Calculated properties

An In atom (with a share of the trapped electrons; neighbours O at 2.08, 2.20, 2.34 and 2.37 Å; nearest metal In at 2.94 Å; 1.63 Å from the defect) at an O vacancy (charge 0; the missing O was bonded to 3 In; nearest metals In at 1.6 Å, In at 2.0 Å, In at 2.2 Å, Ga at 3.0 Å and Zn at 3.2 Å) in a-InGaZnO (In:Ga:Zn = 4:2:3) was studied in HSE06 on r²SCAN geometries (remark: such values missed their lab check, which had only other elements; a learned potential made the glass), where its QCC C_Q for In-115 equals -260 MHz and its asymmetry parameter η of the electric field gradient tensor equals 0.47.
Within r²SCAN-D4//PBE0-D3(BJ), the gas-phase reaction CdMe2 + H2O → CdMe(OH) + CH4 (remark: not checked against measurements; the barrier from the reactants' complex may be much higher) is found to have an enthalpy of activation at 298 K (one step, relative to separated reactants) of 67.8 kJ mol⁻¹.